[RPBE//r²SCAN+rVV10] clean tungsten (110) surface, H2 adsorbed on a full inhibitor layer of 2,2,6,6-tetramethyl-3,5-heptanedione (enol) (bound by Hthd → C11H19O2* + ½ H2; 1.3 per nm²), 1.48 nm² cell (remark: r2SCAN+rVV10 missed its lab check on layers' densities and losses): non-dissociative adsorption energy (negative if bound) = 0.03 eV